{"compound": "gaseous ZnCl(dmp)⁺", "system": "doublet, cation of: chloro(3-dimethylaminopropyl)zinc", "method": "ωB97X-D3(BJ)", "Hirshfeld charge on the Zn atom [e]": 0.56, "Hirshfeld charge on the Cl atom [e]": -0.23, "Hirshfeld charge on the 3-dimethylaminopropyl ligand [e]": 0.67, "Hirshfeld spin population on the Zn atom": 0.12, "Hirshfeld spin population on the Cl atom": 0.05, "Hirshfeld spin population on the 3-dimethylaminopropyl ligand": 0.83}
{"compound": "initially pristine wurtzite ZnO(10-10) with HF adsorbed at 4.5 nm⁻²", "system": "surface unit cell of 1.34 nm²", "method": "r2SCAN+rVV10", "remark": "a rebuilt layer, which a real surface needn't reach", "number of broken back bonds in the cell": 6}